First-principles data

| formula | symmetry | method | result |
|---|---|---|---|
| MgPdPtSn | F-43m | DFT (r2SCAN) | elastic modulus c11 159 GPa; elastic modulus c12 131 GPa; elastic modulus c44 68.6 GPa |
| Rb2MnVS4 | Fddd | r2SCAN+rVV10 | minimum V–S interatomic distance 2.21 angstrom; minimum Mn–S interatomic distance 2.34 angstrom; minimum Rb–S interatomic distance 3.38 angstrom |
| ordered Hf0.5Zr0.5O2 | P-4m2 | DFT (r2SCAN) | me* (DOS) 1.1 m_e; 300 K effective density of conduction-band states NC 2.9e+19 cm^-3; energy separation between the two lowest conduction bands 0.23 eV; hole mass 1.9 m_e; hole DOS mass mdh 9.8 m_e; Nv at 300 K 7.7e+20 cm^-3 |
| NaCu3F7 | C2/c | hybrid DFT (HSE06) | calculated energy band gap 4.81 eV |
| Sc4MoSi3 | I4/mcm | DFT (r2SCAN) | DOS at EF 0.70 per eV per atom |
| YbGa5 | I4/mmm | DFT (r2SCAN) | unscreened Drude plasma energy 4.58 eV; smallest principal Drude plasma energy ħω_p 2.49 eV; position of the lowest plasmon resonance 13.82 eV; plasmonic quality factor −ε1/ε2 at 633 nm 0.05; total solar absorptance of an opaque surface 37 %; visible light transmittance of a 10 nm film 15 % |
| PdP2O6 | C2/c | DFT (r2SCAN) | conduction-band effective mass 4.40 m_e |
| Ca6BiO8 | Fm-3m | DFT (r2SCAN) | avg. spin mag. moment per Bi (own + induced) 0.18 μB |